Computed values

[r²SCAN] diamond cubic Si (Fd-3m, No. 227), Au–C defect pair (Au_Si–C_Si), charge 0, Cs but nearly C3v symmetry, local vibrational mode: the highest of 2: harmonic wavenumber = 665 cm-1, harmonic wavenumber (64-site cell, one k-point) = 670 cm-1, harmonic wavenumber (¹³C in place of ¹²C at the defect's C) = 644 cm-1, harmonic wavenumber (³⁰Si in place of ²⁸Si at a Si 1.94 Å from the defect's C) = 662 cm-1
[r²SCAN] low quartz (SiO2), C–C defect pair (C_O–C_Si), charge +1, C1 symmetry, local vibrational mode: the highest of 3 (remark: its lab check passed, but had no case like this): harmonic wavenumber = 1500 cm-1, harmonic wavenumber (¹³C in place of ¹²C at both of the defect's C) = 1463 cm-1
[r²SCAN+rVV10] hydroxylated monoclinic HfO2(-111), with 2.3 terminal OH and 2.3 bridging OH per nm², band of the scissor of CH2 bonded to C and S (one mode per cell) at the reacting site after the step OH* + EtSH → SEt* + H2O, 1.3 nm² cell (remark: such values missed their lab check in r2SCAN+rVV10; the product may have lower forms): harmonic wavenumber = 1465 cm-1
[r²SCAN] 4H-SiC (P63mc), Al on Si's site next to interstitial H, 4H polytype, charge 0, Cs symmetry, local vibrational mode: the highest of 4, mainly a stretch of C-H (remark: rough, as the stretch pulls hard on its neighbours): harmonic wavenumber = 2976 cm-1, harmonic wavenumber (D in place of the defect's H) = 2177 cm-1, harmonic wavenumber (¹³C in place of ¹²C at a C 1.10 Å from the defect's H) = 2969 cm-1